According to r²SCAN, Au2GeMoO6 [#5] has a density ρ of 7.58 g cm⁻³, an energy relative to the most stable decomposition products of 132 meV per atom, a cohesive energy per atom of 4.60 eV atom⁻¹ and a density of states at the Fermi level of 0.10 per eV per atom.
According to r²SCAN+rVV10, AlC [R-3m] has a cell volume per atom of 11.5 Å³ per atom.